DFT results

Ba1 Pb1 Se4 Ti1 in P2<sub>1</sub>/m / r²SCAN / ΔE<sub>f</sub>: -1.42 eV per atom
tetragonal scheelite bismuth vanadate in I4<sub>1</sub>/a / DSH / calculated E<sub>g</sub> (direct): 4.120 eV
As1 Se5 Zr4 in C2/m, (001) in-plane biaxial strain of +1.2% / r²SCAN / V/N: 24.2 Å³/atom
Li7 N24 Nb12 in P-1 / SG4 / DOS near E<sub>F</sub> (about ±0.4 eV): 0.170 states/eV per atom